Simulation summary

| crystal | space group | case | functional | remark | result |
|---|---|---|---|---|---|
| monoclinic Co3Cu2 | Cm, No. 8 | copper-site zinc (next to 10 Co and 2 Cu), 1 of 12 replaced | DFT (PBEsol) | - | electronic density of states near the Fermi level (within about 0.4 eV) 1.028 states/eV per atom; degree of spin polarisation around EF -60.14 %; net spin magnetisation per cell 27.43 μB; maximum site-projected spin moment 1.584 μB |
| monoclinic V9Mo2 | C2/m, No. 12 | vanadium-site zirconium (site 3 of 5), 5.56% Zr substitution | DFT (PBEsol) | - | electronic density of states near the Fermi level (within about 0.4 eV) 1.333 states/eV per atom |
| hexagonal AlB2 | P6/mmm, No. 191 | aluminum-site chromium, 12.5% Cr substitution | DFT (PBEsol) | - | electronic density of states near the Fermi level (within about 0.4 eV) 0.193 states/eV per atom; degree of spin polarisation around EF -2.94 % |
| tetragonal Ni5GeS2 | I4/mmm, No. 139 | sulfur-site oxygen, 1 of 8 replaced | HSE06 hybrid DFT | doubtful: the cells may be in different spin or electronic states, so their differences needn't come from the stated change | electronic density of states near the Fermi level (within about 0.4 eV) 0.215 states/eV per atom; net spin magnetisation per cell 8.024 μB |